Calculations on a Zn atom (bonded to 4 O; to 5 O without the defect; 2.92 Å from the defect) at interstitial H (charge +1; as a hydroxyl; nearest metals Zn at 2.4 Å, Zn at 2.5 Å, Zn at 2.6 Å, In at 2.7 Å and Zn at 2.9 Å) in InGaZnO4 in the amorphous phase with HSE06 on r²SCAN geometries (remark: such values missed their lab check; a learned potential made the glass; includes a lasting rearrangement of the glass) yield a C_Q (e²qQ/h) of ⁶⁷Zn of 22.4 MHz.